titanium disilicide (TiSi$_2$) (space group Fddd, No. 70), rhenium replacing titanium, a < b < c | RPBE (remark: not checked against measurements) | relative formation energy of Re (most stable site = 0) under extreme Ti-rich conditions, at which a native defect forms at no energy cost: 0.00 eV | relative formation energy of Re (most stable site = 0) under extreme Si-rich conditions, at which a native defect forms at no energy cost: 0.00 eV | formation energy relative to the most stable Re site, at the midpoint of the chemical potential range: 0.00 eV
copper dialuminide (CuAl$_2$) (space group I4/mcm, No. 140), rhenium replacing aluminum | PBEsol (remark: not checked against measurements) | relative formation energy of Re (most stable site = 0) under extreme Cu-rich conditions, at which a native defect forms at no energy cost: 0.00 eV | relative formation energy of Re (most stable site = 0) under extreme Al-rich conditions, at which a native defect forms at no energy cost: 1.32 eV | formation energy relative to the most stable Re site, at the midpoint of the chemical potential range: 0.65 eV
scandium trialuminide (Al$_3$Sc) (space group Pm$\bar{3}$m, No. 221), rhenium replacing aluminum | PBEsol (remark: not checked against measurements) | relative formation energy of Re (most stable site = 0) under extreme Al-rich conditions, at which a native defect forms at no energy cost: 0.63 eV | relative formation energy of Re (most stable site = 0) under extreme Sc-rich conditions, at which a native defect forms at no energy cost: 0.00 eV | formation energy relative to the most stable Re site, at the midpoint of the chemical potential range: 0.00 eV
cobalt monosilicide (CoSi) (space group P2$_1$3, No. 198), rhenium replacing cobalt | r2SCAN (remark: not checked against measurements; it's magnetic in only some functionals) | relative formation energy of Re (most stable site = 0) under extreme Co-rich conditions, at which a native defect forms at no energy cost: 0.10 eV | relative formation energy of Re (most stable site = 0) under extreme Si-rich conditions, at which a native defect forms at no energy cost: 0.00 eV | formation energy relative to the most stable Re site, at the midpoint of the chemical potential range: 0.00 eV
molybdenum disilicide (MoSi$_2$) (space group I4/mmm, No. 139), rhenium replacing silicon | r2SCAN (remark: not checked against measurements) | relative formation energy of Re (most stable site = 0) under extreme Mo-rich conditions, at which a native defect forms at no energy cost: 0.22 eV | relative formation energy of Re (most stable site = 0) under extreme Si-rich conditions, at which a native defect forms at no energy cost: 9.08 eV | formation energy relative to the most stable Re site, at the midpoint of the chemical potential range: 4.65 eV